1. densified amorphous SiO2, one HCl molecule, at one cell's lowest site, centred 2.38 Å from the nearest atom of the undisturbed glass, closest contact H to O 1.89 Å, at rest: r2SCAN+rVV10 (remark: the glass is a bond-switching model; for the intact gas, which may also react with the glass) overall charge on the molecule by Bader partitioning 0.01 e, molecular bond length 1.296 Å, maximum displacement magnitude among the glass matrix atoms 0.41 Å, glass deformation energy E_def 0.30 eV
2. a-SiOC (9 at.% C, H-free, Si42C10O64 supercell), one N2 molecule, saddle-point configuration at one model cell's migration bottleneck, inside a ring containing 6 Si, 1 C and 5 O, centre 1.73 Å from the nearest atom of the guest-free glass, minimum guest–host distance 2.29 Å (N–O): r2SCAN+rVV10 (remark: the glass is a bond-switching model; for the intact gas, which may also react with the glass) overall charge on the molecule by Bader partitioning -0.06 e, molecular bond length 1.113 Å, maximum displacement magnitude among the glass matrix atoms 0.69 Å, glass deformation energy E_def 1.05 eV
3. porous organosilica glass (SiCOH) with Me/Si = 2/3 (simulation cell: Si27C18O45H54), one H2O molecule, TS structure, migration bottleneck in one model cell, d(center–nearest atom) = 1.65 Å in the pristine glass, shortest contact r(H···H) = 2.36 Å: r2SCAN+rVV10 (remark: the glass is a bond-switching model; a lower path may be missing) overall charge on the molecule by Bader partitioning -0.01 e, largest bond distance within the molecule 0.968 Å, maximum displacement magnitude among the glass matrix atoms 1.08 Å, glass deformation energy E_def 0.09 eV